Simulation summary

Compound & System & Functional & Remark & Result \\
\hline
free-standing ZrO$_2$ slab (parent phase: polar orthorhombic Pca21, orientation: (001), cation layers: 6) & polar axis: c, substitution: O → 2 F, substitutions per face per cell: 2, cell area: 27 Å², face labels: by as-cut polarization & r2SCAN+rVV10 & not checked against measurements; the film left that phase as it relaxed, and what it became depends on the search; rough, as the bare film leaves this phase & energy change from the bare film (per O replaced by 2 F, taking up HF and giving off H2O, negative if favorable) -2.754 eV \\
freestanding Hf$_{0.5}$Zr$_{0.5}$O$_2$ membrane with (112) faces and 8 cation layers, derived from the tetragonal P42/nmc polymorph & indices based on a 3.6 × 3.6 × 5.2 Å unit cell, layered Hf/Zr ordering, 3 adsorbed NH$_3$ per face, 37 Å² surface cell & one-shot HSE06 on r2SCAN+rVV10 orbitals and geometries & not checked against measurements; it may have no barrier to the lower form; rough, as the bare film leaves this phase; only metastable & energy change from the bare film (per NH3 taken up, negative if favorable) -0.702 eV \\